We ran DFT (LDA) on Hf$_{2}$Ge$_{3}$SiN$_{8}$ (space group R$\bar{3}$m) (remark: doubtful: it includes the strain energy of another functional's geometry) and found that its formation energy referenced to the R$\bar{3}$m phases of Ge$_{5}$SiN$_{8}$ and Hf$_{5}$SiN$_{8}$ is 114.5 meV per atom.